1. orthorhombic La2Ag4ZnAl3 in C222: HSEsol near-Fermi-level density of states (DOS, window half-width ≈ 0.4 eV) 0.549 states/eV per atom
2. monoclinic AgNCO in P2_1/m, substitutional Ni impurity at the Ag site (Ni_Ag), sublattice concentration 1/8: rev-vdW-DF2 total spin moment per cell 0.999 μ_B, maximum site-projected spin moment 0.825 μ_B
3. ε-Ag3Sn in Pmmn, (100) surface, 9.6 Å film: DFT (PBEsol) near-Fermi-level density of states (DOS, window half-width ≈ 0.2 eV) 0.271 states/eV per atom
4. tetragonal Fe5Co2Rh in I4/mmm: DFT (PBEsol) ρ_calc 8.951 g/cm^3, mean NN distance 2.470 angstrom, cell parameter a 5.704 angstrom, lattice parameter c 5.701 angstrom, average bond length from Rh to its 8 closest atoms 2.470 angstrom, average bond length from Co to its 8 closest atoms 2.470 angstrom
5. orthorhombic ZnSiN2 in Pna2_1, substitutional As impurity at the N site (As_N) (site 2 of 2), sublattice concentration 1/16: r2SCAN meta-GGA substitution energy 4.1 eV
6. tetragonal SrGa2O4 in I-42d, neutral O vacancy (V_O), 28-atom simulation cell, with respect to the elemental phases: DFT-LDA (remark: doubtful: it includes the strain energy of another functional's geometry) defect formation enthalpy ΔHf 5.0 eV
7. orthorhombic W6Mo (010) in Fmmm, d_slab = 8.9 Å: AM05 (remark: doubtful) near-Fermi-level density of states (DOS, window half-width ≈ 0.2 eV) 0.802 states/eV per atom
8. trigonal LiZrSe2 (10-10) in P-3m1, d_slab = 9.6 Å: mBEEF work function Φ 4.7 eV
9. CaLa2Pt2 in P4/mbm, (100) surface, 7.9 Å film: MS-B86bl near-Fermi-level density of states (DOS, window half-width ≈ 0.2 eV) 0.939 states/eV per atom
10. Pt2Ni12Si7 in P-6, neutral Pt vacancy (site 2 of 2), 42-atom cell: DFT (PBEsol) near-Fermi-level density of states (DOS, window half-width ≈ 0.4 eV) 0.469 states/eV per atom
11. tetragonal NiCu3 (100) in I4/mmm, d_slab = 8.9 Å: PET-OMat-S (machine-learned potential) surface energy σ 1.8 J/m^2
12. hexagonal PdAuO2 in P6_3/mmc, substitutional In impurity at the Au site (In_Au), sublattice concentration 1/8: BLYP (remark: doubtful: it includes the strain energy of another functional's geometry) substitution energy -1.0 eV
13. trigonal In4P2AsSb (11-20) in P3m1, d_slab = 6.4 Å: HSE06 hybrid DFT computed E_gap 1.5 eV
14. monoclinic Ga3Al2P2As3 in Cm, substitutional Pb impurity at the Al site (Pb_Al) (site 2 of 2), sublattice concentration 1/6: r2SCAN meta-GGA cell parameter a 13.22 angstrom, b 3.981 angstrom, lattice parameter c 9.797 angstrom, mean dopant–neighbour distance over the 4 closest atoms 2.725 angstrom, atomic volume change ΔΩ/Ω0 2.877 %
15. orthorhombic Hf2Au8Zn (001) in Immm, d_slab = 12.7 Å: HSE06 hybrid DFT (remark: doubtful: it includes the strain energy of another functional's geometry) surface energy σ 1.5 J/m^2
16. triclinic Hf2Nb2Se3STe4 in P1: r2SCAN+D3(BJ) enthalpy of formation -1.0 eV atom⁻¹